BaZrS3 (I4/mcm) by N12 => bulk modulus B 76 GPa
Ti$_6$ZnSn (P4/mmm), uniaxially strained by -2% along [001] by DFT-r2SCAN => average lateral strain 0.824 %